a-InGaZnO4 (cooling rate 3 K/ps), Ga atom (bonded to 4 O; 3.39 Å from the defect) at interstitial H (charge -1; as H on metal; nearest metals Zn at 1.8 Å, In at 2.0 Å, Zn at 2.1 Å, Ga at 3.1 Å and Ga at 3.4 Å) | LAK on r2SCAN geometries (remark: such values missed their lab check; a learned potential made the glass; usually not the lowest form at this charge; includes a lasting rearrangement of the glass) | ⁷¹Ga NMR quadrupolar coupling parameter C_Q -16.1 MHz